compound & space group & system & theory & remark & result \\
\hline
a C dangling bond (backed by three C, a C on a Si site of the top layer) with added H near the interface of SiO2 on the polar faces of 4H-SiC (model 4) & - & 1.1 Å into the 4H-SiC from interface 1, the Si face, (0001), of 4H-SiC against SiO2 & HSE06 & one site in one model; a lower structure may be missing; this method missed its lab check & energy change on passivation with the atomic chemical potential set by H$_{2}$ molecules and the Fermi level at the center of the 4H-SiC bandgap (negative if energy is released) -1.81 eV \\
single Al adatom on a freestanding 1T-PtS$_{2}$ monolayer & - & - & HSE06 & the same atoms are lower as another defect; a hybrid suits the metal reservoir poorly; not checked against measurements & formation enthalpy of the neutral defect with respect to fcc Al 1.20 eV \\
dissociation of TaF$_{2}$* into TaF* and F* on N-terminated ε-TaN(10$\bar{1}$1) & - & - & rev-vdW-DF2 & this method puts whole depositions too far uphill & ΔE$_{r}$ (each adsorbed species calculated separately) -0.15 eV \\
aminated monoclinic HfO$_{2}$(001) (bridging NH$_{2}$: 3.8 nm⁻², bridging OH: 3.8 nm⁻²) & - & Hf atom (in C6H18HfN3; bonded to 3 N, and to N and 2 O of the surface) of the adsorbed product of the step N-H* + Hf(NMe2)4 → N-Hf(NMe2)3* + HNMe2, surface concentration Γ = 0.95 nm⁻² & r2SCAN+rVV10 & the surface is metastable, as it has a lower form; the product may have lower forms & minimum bond distance r$_{min}$(Hf–N) 2.05 Å; length of the longest hafnium–nitrogen bond 2.27 Å; d(Hf–N_surf) 2.10 Å; distance from Hf to the nearest surface O atom 2.23 Å; maximum Hf–O bond distance to the substrate 2.50 Å; height h above the top non-H atom of the adsorbate-free slab 1.2 Å \\
tetragonal Hf$_{0.5}$Zr$_{0.5}$O$_{2}$ (P42/nmc) whose cation sites are 6.25% Ga and 6.25% Sc and whose O sites are 3.12% vacant for charge compensation & - & no applied stress, one SQS realization with cell contents Hf$_{14}$Zr$_{14}$Ga$_{2}$Sc$_{2}$O$_{62}$ & r2SCAN+rVV10 & not checked against measurements & calculated electronic band gap (counting any defect levels) 4.46 eV \\
gas-phase reaction SiMe3(OtBu) → SiMe3(OH) + Me2C=CH2 & - & - & ωB97M(2)//PBE0-D3(BJ) & not checked against measurements & single-step barrier height in enthalpy at 298 K 241.0 kJ mol⁻¹ \\
a Si dangling bond (backed by two Si and one O) near the interface of Al2O3 on Si(001) & - & 0.6 Å into the Si from interface 1, the upper (001) face of Si against Al2O3, total charge +1, reaction: Si-H + H on an anion → bare Si + H2 & r2SCAN + transition-state theory with a kT/h prefactor & one path at one site in one model; the same calculation in HSE06 missed its lab check & order of magnitude, log10(k/s⁻¹), of the forward rate with zero-point vibrational energy correction at 125 °C 1.0; order of magnitude, log10(k/s⁻¹), of the forward rate with zero-point vibrational energy correction at 400 °C 6.1 \\
gaseous NbI3 & - & name: niobium triiodide & PBE0-D3(BJ)//ωB97X-D3(BJ) & the singlet is spin-contaminated, so the true gap is probably about twice this & electronic energy of the singlet state with respect to the triplet state 0.28 eV \\
splitting of surface-bound N$_{2}$H$_{4}$ into 2 surface-bound NH$_{2}$ fragments on rhodium(111) with a pre-existing chlorine coverage of 6.0 atoms per nm² & - & slab area 1.01 × 10⁻¹⁴ cm² per cell & optB88-vdW//rev-vdW-DF2 & not checked against measurements & ΔE$_{r}$ (each adsorbed species calculated separately) -0.60 eV \\
amorphous Si3N4 with 4.3 NH2 and 4.3 NH per nm² & - & HfCl4 adsorbed on a full inhibitor layer of acetylacetone (enol) (bound by Hacac + NH2* → C5H7O2* + NH3; 3.4 per nm²), 1.16 nm² cell & transition-state theory on ωB97M-V//r2SCAN+rVV10 & not checked against measurements; one patch of a glass that a learned potential made; the slab has a lower form; with estimated vibrations & Arrhenius activation energy of molecular desorption at 250 °C 1.43 eV; log10 of the rate coefficient for molecular desorption in s⁻¹ at 150 °C 1.8; log10 of the rate coefficient for molecular desorption in s⁻¹ at 250 °C 5.0; log10 of the rate coefficient for molecular desorption in s⁻¹ at 350 °C 7.2 \\
anatase (titanium dioxide) & - & Ti-site Re (Re$_{\mathrm{Ti}}$), optimal growth conditions for doping, Re at 0 eV and Ti at -5.07 eV on a chemical-potential scale where the pure elements are 0 & r2SCAN with HSE06 band edges & not checked against measurements & defect formation energy ΔH$_{D}$,q (q = +3, E$_{F}$ = E$_{V}$) -7.22 eV; defect formation energy ΔH$_{D}$,q (q = +2, E$_{F}$ = E$_{V}$) -4.94 eV; defect formation energy ΔH$_{D}$,q (q = +1, E$_{F}$ = E$_{V}$) -2.30 eV; defect formation energy ΔH$_{D}$,q (q = 0, E$_{F}$ = E$_{V}$) 0.63 eV; defect formation energy ΔH$_{D}$,q (q = -1, E$_{F}$ = E$_{V}$) 4.66 eV; formation energy ΔE$_{f}$ with the Fermi level at the center of the bandgap -1.77 eV \\
the gas-phase abstraction MoO2(acac)2 + H → MoO2(CH3C(O)CHC(CH2)O)(acac) + H2 & - & acac: acetylacetonate & PBE0-D3(BJ)//ωB97X-D3(BJ) & the same calculation in ωB97M-V missed its lab check on transition metals' reaction enthalpies & reaction enthalpy ΔH$_{r}$ (298 K) -41.6 kJ mol⁻¹ \\
OH-terminated SiO$_{2}$(101) (α-cristobalite, single silanols, 4.9 OH nm⁻²) & - & etch step (*O)3SiBr + H2O(g) → (*O)3Si(OH) + HBr(g) (H2O replacing Br), simulation box with 1.63 nm² in-plane area & transition-state theory on HSE06-D3(BJ)//r2SCAN+rVV10 with a ωB97M-V cluster correction & r2SCAN+rVV10 missed its lab check on barriers; a higher saddle may lie on the way & log₁₀ of the barrier-crossing rate (s⁻¹ per free site) from the gas phase at 25 °C and 1 Torr -6.9; log₁₀ of the barrier-crossing rate (s⁻¹ per free site) from the gas phase at 250 °C and 1 Torr -3.5; log₁₀ of the barrier-crossing rate (s⁻¹ per free site) from the gas phase at 600 °C and 1 Torr -1.5; log10 of the rate constant in s⁻¹ for passage from the adsorbed state through the TS at 25 °C -5.8; log10 of the rate constant in s⁻¹ for passage from the adsorbed state through the TS at 250 °C 1.5; log10 of the rate constant in s⁻¹ for passage from the adsorbed state through the TS at 600 °C 5.3 \\
gas-phase reaction Si(NMe2)3(NEtMe) → Si(NMe2)2(NEtMe) + NMe2 & - & - & ωB97M(2)//PBE0-D3(BJ) & not checked against measurements & bond dissociation enthalpy at 298 K 421.8 kJ mol⁻¹ \\
an isolated pair of neutral Sn and La atoms & - & lowest electronic state found, relative to the separate atoms & scalar-relativistic CCSD(T) & not checked against measurements & pair potential V(r) at r = 0.45 Å 5046.7 eV; pair potential V(r) at r = 0.5 Å 3706.7 eV; pair potential V(r) at r = 0.6 Å 2043.6 eV; pair potential V(r) at r = 0.7 Å 1217.3 eV; pair potential V(r) at r = 0.8 Å 768.3 eV; pair potential V(r) at r = 0.9 Å 487.6 eV \\
initially bare Cu(111), after adsorbing 13.7 H per nm² & - & removal of one surface atom as Cu(g), 0.66 nm² cell & rev-vdW-DF2//r2SCAN+rVV10 & not checked against measurements; an upper bound & E$_{removal}$ (easiest site found, any ligands from the surface) 4.38 eV \\
CuAu-I ordered GaInAs$_{2}$ & - & Ga-site Y (Y$_{\mathrm{Ga}}$), In and Ga in alternate (001) planes (the real alloy is mostly random), charge 0, atom: As with 1 Ga at 2.44 Å, 2 In at 2.61 Å and 1 Y at 2.75 Å, 2.7 Å from the defect & r2SCAN & - & ground-state Bader charge of As -0.98 e; shift in the QTAIM atomic charge of As from its value in the defect-free crystal -0.29 e \\
α-Al2O3 & R-3c & C on O's site, in its lowest form at each charge & r2SCAN & the supercell may bias an open shell's anisotropy; not checked against measurements & biaxial strain coefficient of the formation energy, (001) plane, tensile strain positive, charge state q = 0 -87 meV/%; dE_f/dε for uniaxial stress ∥ [100] (ε > 0 in tension, q = 0, min. over orientations) -44 meV/%; highest slope of formation energy vs. tensile strain among defect orientations, uniaxial stress along [100], charge 0 -4 meV/% \\
Si-terminated C54 TiSi$_{2}$(111) slab with Ni substituted at one Si site 3.1 Å below the surface & - & lattice parameters a < b < c & rev-vdW-DF2 & the clean surface is partly reconstructed; run without spin, though it may be magnetic & Ni height above the topmost atoms of the clean surface -3.15 Å; off-center displacement of Ni 0.05 Å; distance between Ni and the closest Si atom 2.40 Å; distance between Ni and the closest Ti atom 2.63 Å; Bader effective charge of Ni -0.57 e; largest atomic displacement in the host lattice 0.41 Å \\
amorphous InGaZnO4 & - & Zn atom (neighbours O at 1.88, 1.92, 2.06 and 2.08 Å; nearest metal Zn at 3.03 Å; 2.51 Å from the defect) at interstitial H (charge +1; as a hydroxyl; nearest metals Zn at 2.5 Å, Ga at 2.5 Å, In at 2.6 Å, In at 3.4 Å and In at 3.4 Å) & LAK on r2SCAN geometries & such values missed their lab check; a learned potential made the glass & nuclear quadrupole coupling constant C_Q of ⁶⁷Zn -29.8 MHz; quadrupolar asymmetry parameter η$_{Q}$ 0.56 \\
IrSi(011) surface reaction cyclo[CH$_{2}$CH$_{2}$CH$_{2}$CH$_{2}$CH]* → cyclo[CH$_{2}$CH$_{2}$CH$_{2}$CHCH]* + H* (silicon termination, unit cell with b < a < c) & - & - & RPBE//rev-vdW-DF2 & - & reaction barrier measured from the adsorbed reactant 1.04 eV \\
amorphous WO$_{3}$ with an OH density of 4.1 nm⁻², as a model of native W oxide & - & full inhibitor layer of butylphosphonic acid (bound by BuPO3H2 + OH* → PC4H10O3* + H2O), 1.46 nm² supercell, coverage of 1.4 molecules/nm² & rev-vdW-DF2//r2SCAN+rVV10 & r2SCAN+rVV10 missed its lab check on layers' densities and losses; one more molecule would fit; one patch of a glass that a learned potential made & total reaction energy of the layer divided by its number of molecules -1.06 eV; reaction energy for returning the most weakly bound molecule to the layer -1.00 eV \\
gaseous LuH & - & name: lutetium monohydride & ωB97M-V//ωB97X-D3(BJ) & - & ΔE for cation relaxation from the neutral equilibrium structure -0.02 eV \\
gas-phase dissociative ionization e⁻ + ZnMe(OSiH3) → ZnMe⁺ + SiH3O + 2 e⁻ & - & - & ωB97M-V//ωB97X-D3(BJ) & not checked against measurements & thermodynamic threshold (T = 0 K) 11.91 eV \\